Formula  Case  Functional  Remark  Shift of the vacuum level from the unmodified surface (against the potential deep in the slab) [eV]
Si(110):H with one H on every top-layer Si atom, after uptake of 1.6 HF per nm²  1.25 nm² surface cell  RPBE//r2SCAN+rVV10  a rebuilt layer, which a real surface needn't reach; r2SCAN+rVV10 missed its lab check on level shifts  0.36